Computed values

Compound	Symmetry	Case	Method	Result
zirconium(IV) chloride	No. 13	in the SnCl4 lattice	PBE0	computed energy gap 5.57 eV
SnGeSSe	-	sheet, +1% uniaxial strain along the shortest lattice vector	HSE06@PBE	computed min. direct gap 1.542 eV
AuGaSeTe	No. 160	-	r2SCAN+D3(BJ)	D(E) averaged from about 0.2 eV below to about 0.2 eV above EF 0.612 states/eV per atom; average band velocity magnitude at EF 4.760 10⁵ m/s
FeSeS	No. 31	-	DFT-HSE06	computed energy gap 1.73 eV